DFT results

wurtzite ZnO (space group P63mc), +3% shear strain between [1-100] and [11-20] by Tersoff (force field) → strain energy 1.525 meV per atom, shearing stress 1.322 GPa
cesium copper selenide (CsCuSe) (space group #63), ε_[100] = +2.4%, uniaxial by DFT (r2SCAN) → lattice parameter a 5.670 Å, unit-cell parameter b 15.38 Å, lattice constant c 5.118 Å, density ρ 4.098 g/cm3, mean distance to the closest neighbouring atom 2.726 Å, shortest Se–neighbor distance in the first coordination shell 2.268 Å
CdHg4Se3Te2 (space group Imm2) by SOGGA (remark: without LO-TO splitting) → highest phonon wavenumber at q = 0 (without LO–TO splitting) 173 cm^-1
BaSr2Zn intermetallic (space group #123) by BLYP → ΔH_f -0.16 eV per atom
Al4BP5 (space group #119) by DFT (r2SCAN) → electron effective mass 0.38 mₑ
Mn3Fe intermetallic (space group #221) by DFT (r2SCAN) → ΔH_f 0.57 eV per atom
TiCuSi2 (space group P4/nmm) by PET-OMat-S (machine-learned potential) (remark: without LO-TO splitting) → highest phonon wavenumber at q = 0 (without LO–TO splitting) 362 cm^-1
LiIn2SbTe2 (space group #119), -0.75% biaxial strain parallel to (110) by RS-DDH → calculated band gap E_g 1.07 eV
magnesium titanium carbide (MgTi3C) (space group #221) by DFT (r2SCAN) → lattice parameter a 4.247 Å, density ρ 3.901 g/cm3, mean distance to the closest neighbouring atom 2.299 Å
AuPd intermetallic (space group #59), lattice fixed to that of AuCu by DFT (LDA) → density of states N(E) averaged over approximately E_F ± 0.2 eV 0.795 states/eV per atom, ⟨v_F⟩ 3.976 10⁵ m/s
Sc3Pd2Zn (space group P4/mmm) by DFT-PBEsol → VRH shear modulus G 45.05 GPa, Young's modulus (Voigt–Reuss–Hill average) 118.5 GPa, elastic stiffness constant C11 156.2 GPa, elastic stiffness constant C12 94.26 GPa, elastic stiffness constant C13 76.34 GPa, elastic stiffness constant C33 156.0 GPa
RuSbAs (space group Pmn21) by HSE12 → electron effective mass 0.56 mₑ
Cs2KMoBr4F2 (space group #139) by HSEsol (remark: doubtful) → m_h* (harmonic average over directions) 3.448 mₑ
Mg6SO3Se2 (space group #1), +2% biaxial strain parallel to (100) by DFT (r2SCAN) → calculated lowest direct band-gap energy E_dir 2.236 eV
ordered Ta0.5Nb1.5Mn (space group #42) by PBEsol+SOC → net magnetic moment μ 0.26 Bohr magnetons per atom
Cs4H4Se3S (space group #8) by DFT-PBEsol → electron effective mass 0.35 mₑ